Mg4PtCu (I422, tetragonal), (100) face, 12.8 Å thick film; r²SCAN+D3(BJ)-ATM; surface energy: 1.39 J m⁻²
ScZnIn2 (Cmcm, orthorhombic), (001) face, 5.0 Å thick film; mBEEF (remark: doubtful: it includes the strain energy of another functional's geometry); surface energy: 0.71 J m⁻²